Calculated properties

* RuPtGa<sub>2</sub> in P4/mmm, neutral Ru monovacancy (VRu), 32-atom supercell, referenced to the pure elements: mBEEF (remark: doubtful: it includes the strain energy of another functional's geometry) formation enthalpy 1.01 eV
* Sr<sub>2</sub>AuCu<sub>3</sub>Sn<sub>4</sub> in P-4m2, neutral Sr monovacancy (VSr), supercell of 30 atoms: PBEsol density of electronic states g(E) within roughly 0.4 eV on either side of the Fermi level 0.436 states/eV per atom